{"compound": "Pb2SSe2Sn", "space_group": "P-3m1", "system": "+1% (10-10) biaxial strain", "method": "PET-MAD-S 1.6 (machine-learned potential)", "energy relative to the unstrained cell [meV/atom]": 1.392, "mean in-plane stress, positive in tension [GPa]": 0.761}
{"compound": "BPdTi", "space_group": "P-3m1", "method": "MACE-MPA-0 (machine-learned potential)", "elastic constant C44 [GPa]": 35.83, "Poisson's ratio (Hill average)": 0.289, "longitudinal speed of sound in a polycrystal [km/s]": 5.056, "transverse speed of sound in a polycrystal [km/s]": 2.753, "elastic Debye temperature [K]": 395.6}
{"compound": "HfCdZn", "space_group": "P4/nmm", "method": "DFT-r2SCAN", "resistivity from phonons at 300 K (in the basal plane) [μΩ cm]": 29.52, "resistivity from phonons at 300 K (along c) [μΩ cm]": 48.21, "electron-phonon coupling constant λ": 0.649, "electrons' mean free path at 300 K [nm]": 6.287}
{"compound": "CGeHfZr", "space_group": "P-6m2", "method": "MACE-MPA-0 (machine-learned potential)", "formation energy [eV/atom]": -0.84}
{"compound": "Ag2S2Sr", "space_group": "P-3m1", "method": "DFT-r2SCAN", "formation energy [eV/atom]": -1.08}
{"compound": "TaAs (tantalum arsenide)", "space_group": "I4_1md", "system": "+1.5% uniaxial deformation along [001]", "method": "SevenNet-0+D3(BJ) (machine-learned potential)", "volume [Å³/atom]": 17.2}
{"compound": "ordered Mg0.6Zn0.4S", "space_group": "C2/m", "method": "DFT-PBEsol", "volume [Å³/atom]": 16.8}
{"compound": "InAl5As6", "space_group": "P3m1", "method": "DFT-r2SCAN", "formation energy [eV/atom]": -0.57}
{"compound": "Ag2MnS3SeSi", "space_group": "Cm", "method": "DFT-r2SCAN", "lowest optical phonon at the zone centre (negative if imaginary) [cm⁻¹]": 39.80}
{"compound": "AsBiSb2Sn2Zn2", "space_group": "C2", "method": "DFT-r2SCAN", "density of states within about 0.2 eV of the Fermi level [states/eV per atom]": 0.015}
{"compound": "double perovskite Ba2NbO6Sc", "method": "DFT-HSE06", "computed band gap [eV]": 4.30}
{"compound": "CrRuTa2", "space_group": "P4/mmm", "method": "DFT-HSE06", "lowest optical phonon at the zone centre (negative if imaginary) [cm⁻¹]": 103.3}